Simulation summary

| compound | symmetry | case | theory | lowest ω_opt(Γ) (< 0 if imaginary) [cm^-1] |
|---|---|---|---|---|
| cubic Cu2Na | Fd-3m, cubic | keeping the NaAg2 lattice | LDA | 27.53 |
| NaNiTe2 | C2/c | - | PBEsol | 48.73 |
| WMoSe4 | - | sheet, +2.4% uniaxial strain along a shortest lattice vector | PBEsol | 102.2 |
| orthorhombic ordered Si0.125Ge0.875 | Amm2, orthorhombic | uniaxially strained by +2% along [010] | LDA | 58.18 |
| cubic tungsten trioxide | - | - | vdW-DF-C09 | -249.2 |
| GaAlN2 | P3m1 | -2.4% biaxial strain in the (0001) plane | PBE | 176.2 |
| CsSrF3 | Pm-3m | - | WC | -27.87 |
| rhombohedral CGe5Sn2 | R3m, rhombohedral | - | PET-OMat-S (machine-learned potential) | 40.75 |